| formula | space group | theory | remark | result |
|---|---|---|---|---|
| cubic titanium vanadium carbide (TiV3C4) | Pm-3m | r2SCAN | - | net spin moment 0.00 μB/atom |
| cubic TiCoSb(110) with a rhombohedral RbLaS2(10-14) overlayer | - | r2SCAN+rVV10 with HSE06 band edges | - | VBO (RbLaS2 − TiCoSb) -2.19 eV; CBO (RbLaS2 − TiCoSb) -0.166 eV |
| hexagonal AlN(10-10) with a tetragonal Zr2Si(101) overlayer | - | r2SCAN+rVV10 with HSE06 band edges | this method failed a lab check: a barrier's change between two metals on one substrate | n-type barrier height 2.50 eV; p-type barrier height 3.14 eV |
| BL ScOI | - | r2SCAN+rVV10 | - | ideal work of separation 0.221 J/m²; shear stiffness 7.59 GPa/nm; z_min(upper-layer nuclei) − z_max(lower-layer nuclei) 3.23 angstrom |